{"formula": "vapor-phase conversion of AlHCl2 and SiH4 into AlH2Cl and SiH3Cl by exchange of ligands", "xc": "CCSD(T)//ωB97X-D3(BJ)", "remark": "not checked against measurements", "298 K activation enthalpy for the singlet channel measured from the separated-reactant asymptote [kJ mol⁻¹]": 82.2}
{"formula": "amorphous In-Ga oxide (In:Ga = 2:1)", "case": "O atom (bonded to 2 In and 1 Ga; 3.93 Å from the defect) at interstitial H (charge +1; as a hydroxyl; nearest metals In at 2.4 Å, In at 2.4 Å, In at 3.0 Å, Ga at 3.1 Å and Ga at 3.1 Å)", "xc": "LAK on r²SCAN geometries", "remark": "such values missed their lab check; a learned potential made the glass", "¹⁷O C_Q [MHz]": 3.10}
{"formula": "Pca2₁ Hf0.5Zr0.5O2 with 6.25% Ag on cation sites, compensated by vacancies on 4.69% of O sites", "case": "zero stress, single Hf15Zr15Ag2O61 SQS, lowest-energy unconstrained switching path found, 32 f.u. reversed", "xc": "HSE06 on r²SCAN+rVV10 geometries", "computed E_gap (at the transition state) [eV]": 4.10}
{"formula": "aqueous cleavage of the Sn-O bond of Sn(CH3)(OH)2-OSn(OH)2CH3 (a cluster model of a tin-oxo resist) by F⁻", "case": "extra explicit waters: 3, etchant: 1 M, path: new group binds to the metal first", "xc": "LC-ωPBE-D3(BJ)/SMD//B3LYP-D4", "remark": "this method missed its lab check; includes the metal's uptake of water; the metal may hold too few waters; forms with a further bridge, which can be much lower, were left out", "reactant-complex free energy at 25 °C, referenced to the free reactants [kJ mol⁻¹]": 1.1, "free energy of the second transition state (Sn–O bond breaking) relative to the isolated reactants at 25 °C [kJ mol⁻¹]": 4.5, "product-complex free energy at 25 °C, referenced to the free reactants [kJ mol⁻¹]": -8.7}
{"formula": "InGaZnO4 (amorphous, quench rate = 270 K/ps)", "case": "metal atom (of those within 4 Å) whose 1s level changes most at interstitial H (charge +1)", "xc": "LAK ΔSCF on r²SCAN geometries", "remark": "not checked against measurements; a learned potential made the glass; without the cell's charged background, about 0.2 eV higher per unit of positive charge; some sites include a lasting rearrangement of the glass", "Ga 2p XPS binding-energy shift from the element's average in the defect-free film (mean over 14 Ga-occupied sites) [eV]": 0.36, "min. ΔBE(Ga 2p) (14 Ga sites, vs. mean Ga BE of the defect-free film) [eV]": -0.08, "Ga 2p chemical shift with respect to the average Ga 2p binding energy in the defect-free film, highest of 14 sites where that atom is gallium [eV]": 0.66, "average Ga 2p binding energy shift of the 10 Ga atoms coordinated by 4 O, with respect to the Ga average in the defect-free film [eV]": 0.38, "average Ga 2p binding energy shift of the 4 Ga atoms coordinated by 5 O, with respect to the Ga average in the defect-free film [eV]": 0.33, "Zn 2p XPS binding-energy shift from the element's average in the defect-free film (mean over 13 Zn-occupied sites) [eV]": 0.44}
{"formula": "a 4-atom Ti cluster on bare Si(100), with buckled dimers (p(2×2))", "case": "lowest form found, unreacted with the surface", "xc": "HSE06+D3(BJ)//r²SCAN+rVV10", "remark": "the same calculation in r2SCAN+rVV10 missed its lab check; may include a change of the surface itself; an atom lies within the surface; a much lower form may have been missed; the flat form isn't level", "average binding energy per atom of the supported cluster, free-atom reference (positive = bound) [eV]": 4.72}
{"formula": "ScAl", "sg": "Pm-3m", "case": "free-standing 1.85 nm thick (111) film, 19 atomic layers, both faces Al-terminated", "xc": "r²SCAN", "remark": "this method missed its lab check on elements' work functions", "work function [eV]": 4.60}
{"formula": "gaseous Pd(OH)(Me-amd)", "case": "name: (N,N'-dimethylacetamidinato)(hydroxo)palladium", "xc": "B2GP-PLYP-D3(BJ)//ωB97X-D3(BJ)", "remark": "not checked against measurements; spin-contaminated", "vertical ionisation energy (VIE) [eV]": 8.17}
{"formula": "amorphous In-Ga-O with In:Ga = 1:2", "case": "O atom (bonded to 3 In and 1 Ga; 3.06 Å from the defect) at interstitial H (charge +1; as a hydroxyl; nearest metals Ga at 2.5 Å, In at 2.6 Å, Ga at 2.7 Å, Ga at 2.8 Å and In at 3.2 Å)", "xc": "LAK on r²SCAN geometries", "remark": "such values missed their lab check; a learned potential made the glass", "¹⁷O C_Q [MHz]": 1.52}
{"formula": "wurtzite AlN with Zn on 16.7% of the cation sites and Ge on 16.7% of the cation sites", "case": "stress-free, one quasi-random Al32Zn8Ge8N48 cell, uniform polarization reversal through the layered hexagonal structure", "xc": "LDA", "remark": "not checked against measurements", "polarization switching barrier [meV per formula unit]": 303.6, "ΔE between final and initial polarization states, E_final − E_initial, with dopants kept on their original sites [meV per formula unit]": -3.0, "half the switched polarization along c [μC/cm2]": 137.8}
{"formula": "initially bare Rh(100), after adsorbing 3.5 Cl per nm²", "case": "reaction Cl(g) → Cl(surface), 1.15 nm² cell", "xc": "RPBE//r²SCAN+rVV10", "remark": "r2SCAN+rVV10 missed its lab check", "average reaction energy from zero to this coverage [eV]": -3.10}
{"formula": "diplatinum silicide (Pt2Si)", "sg": "I4/mmm, #139", "case": "freestanding 1.83-nm-thick (112)-oriented thin film, thickness of 9 atomic planes", "xc": "PBEsol on rescaled r²SCAN geometries", "remark": "not checked against measurements", "energy per atom relative to the bulk crystal at 0 K [eV atom⁻¹]": 0.173, "surface excess energy based on nominal area at 0 K [J m-2]": 1.66}
{"formula": "an As vacancy near the interface of Al2O3 on In0.5Ga0.5As(110)", "case": "5.0 Å into the In0.5Ga0.5As from interface 1, the upper (110) face of In0.5Ga0.5As against Al2O3, at a site bonded to 2 Ga + 2 In", "xc": "HSE06", "remark": "one site in one model; one charge is only metastable; includes a wider rearrangement of the stack; this method missed its lab check", "(+1/0) charge transition level above the VBM of In0.5Ga0.5As [eV]": 0.73, "(+1/0) charge transition level below the CBM of In0.5Ga0.5As [eV]": -0.21, "thermodynamic charge-state transition energy (+1/0) measured from the valence band top of amorphous Al2O3 [eV]": 4.78, "(+1/0) charge transition level below the CBM of amorphous Al2O3 [eV]": 0.66}
{"formula": "Al0.25Ga0.75N(0001) with an overlayer of Al2O3", "case": "N atom (bonded to 3 Ga at 1.94 to 1.96 Å; 0.0 Å from the defect's centre; 1.2 Å into the Al0.25Ga0.75N from the interface at the N face (000-1) of Al0.25Ga0.75N) at an N dangling bond (backed by three Ga) (charge 0; spin moment 1 μB; 1.2 Å into the Al0.25Ga0.75N from the interface at the N face (000-1) of Al0.25Ga0.75N) in a stack", "xc": "HSE06", "remark": "one small model of the interface; the glass has partly ordered", "IAO partial charge on N in the ground state [e]": -0.57}
{"formula": "AlCl2* → AlCl* + Cl* on the Al-terminated Ni2Al3(10-11) surface", "xc": "harmonic transition-state theory on r²SCAN+rVV10//rev-vdW-DF2", "remark": "the same calculation in rev-vdW-DF2 missed its lab check on barriers", "log10 of the rate constant of the forward reaction in s⁻¹ at 200 °C": 11.5, "log10 of the rate constant of the forward reaction in s⁻¹ at 300 °C": 11.7, "log10 of the rate constant of the forward reaction in s⁻¹ at 400 °C": 11.8, "lg(k_rev/s⁻¹) at 300 °C, site-normalised, unit coverages": 6.3}
{"formula": "germanium-I", "case": "defect pair of interstitial O and a substitutional B atom (O_i–B_Ge), at the measured lattice, charge -1, C1 but nearly Cs symmetry, local vibrational mode: the 2nd highest of 5, shared by the defect's O and B", "xc": "RPBE", "harmonic mode frequency ω (64-site supercell, Brillouin zone sampled at one point) [1/cm]": 547}
{"formula": "fluorinated α-Al2O3 (0001) surface with an F coverage of 10.2 nm⁻²", "case": "ligand transfer F* + SiBr4 → Br* + SiFBr3, which hands Br to a top Al atom (originally bonded to 2 O and 2 F), in-plane supercell area: 1.37 nm2", "xc": "ωB97M-V//r²SCAN+rVV10", "remark": "not checked against measurements; the starting site has a lower form", "initial-state adsorption energy E_ads (negative values indicate binding) [eV]": -0.43, "overall reaction energy, separated reactants to separated products [eV]": -0.38, "reaction energy from the separated reactants to the adsorbed products, before desorption [eV]": -0.94, "desorption energy (E_des) of the gas-phase product [eV]": 0.57}
{"formula": "amorphous In-Zn-O with In:Zn = 5:1", "case": "In atom (with a share of the trapped electrons; neighbours O at 2.06, 2.11, 2.20 and 2.21 Å; nearest metal Zn at 3.06 Å; 2.06 Å from the defect) at an O vacancy (charge 0; the missing O was bonded to 3 In and 1 Zn; nearest metals In at 2.1 Å, Zn at 2.1 Å, In at 2.1 Å, In at 2.4 Å and In at 3.8 Å)", "xc": "HSE06 on r²SCAN geometries", "remark": "such values missed their lab check, which had only other elements; a learned potential made the glass; it may ionize in a larger cell", "C_Q (e²qQ/h) of ¹¹⁵In [MHz]": 163, "η (EFG)": 0.80}
{"formula": "polar o-phase (Pca21) HfO2 (111) layer between two grounded Pd (111) contacts", "case": "6 cation layers thick, fcc Pd strained to match the film, abrupt interfaces, single domain, polarization referenced to cubic fluorite", "xc": "r²SCAN+rVV10", "remark": "not checked against measurements", "out-of-plane polarisation at the film centre normalised to the bulk value [%]": 94}
{"formula": "zinc-blende GaAs", "sg": "F-43m", "case": "Ga on As's site next to interstitial Li, in its lowest form at each charge", "xc": "r²SCAN", "acceptor ionization energy (0/−) [eV]": 0.24, "pressure coefficient of ε(0/-1) − EV [meV/GPa]": 0, "pressure derivative of the (0/-1) level depth below the conduction-band minimum [meV/GPa]": 111}
{"formula": "pristine (010) facet of β-phase Ga2O3", "case": "surface O atom (bonded to 2 Ga, and to B of the adsorbate; 0.9 Å above the adsorbate-free surface's top heavy atom) beside reacted B2H6 (split into B2H5 (on O) and H (on Ga)), adsorption density 0.73 nm⁻²", "xc": "r²SCAN on r²SCAN+rVV10 geometries", "remark": "the surface is metastable, as it has a lower form; other products may be lower", "Bader charge on O in the ground state [e]": -1.43, "O Bader charge (core-hole state, incl. hole charge) [e]": -0.86}
{"formula": "amorphous In-Ga-O with In:Ga = 1:1", "case": "O atom (bonded to 1 In and 2 Ga; 2.68 Å from the defect) at interstitial H (charge -1; as H on metal; nearest metals Ga at 1.5 Å, Ga at 2.6 Å, Ga at 2.9 Å, In at 2.9 Å and Ga at 3.0 Å)", "xc": "LAK on r²SCAN geometries", "remark": "such values missed their lab check; a learned potential made the glass; usually not the lowest form at this charge; includes a lasting rearrangement of the glass", "¹⁷O C_Q [MHz]": 3.89}
{"formula": "bond-breaking step CH3OH* → CH3O* + hydrogen adatom on ruthenium (10-15) with a preadsorbed C2H5 density of 5.9 nm⁻²", "case": "periodic surface cell of 1.35 square nanometres", "xc": "rev-vdW-DF2", "remark": "the layer has a lower arrangement that the search missed; the search may have missed a lower arrangement of the layer", "length of the breaking O-H bond in the transition state [Å]": 1.42, "modulus of the imaginary harmonic frequency of the transition structure on a rigid slab [1/cm]": 1074, "transition-state net Bader charge of the adsorbate [e]": -0.38, "ZPE correction to the forward barrier [eV]": -0.22}
{"formula": "hafnon (hafnium orthosilicate)", "case": "Co substitutional on Hf (Co_Hf), charge 0, spin 5/2, about Cs symmetry, nucleus: O with 1 Si at 1.62 Å, 1 Co at 2.10 Å and 1 Hf at 2.10 Å, 2.1 Å from the atom with the most spin, mean of 2 alike", "xc": "DD-PBE0 on HSE06 geometries", "¹⁷O isotropic hyperfine coupling constant [MHz]": -10.8, "axial component of the ¹⁷O hyperfine tensor, (A∥ − A_iso)/2 [MHz]": -4.82, "nuclear quadrupole coupling constant of ¹⁷O [MHz]": 3.61, "∫(ρ↑ − ρ↓) dV over the atom's Voronoi cell [electrons]": 0.128}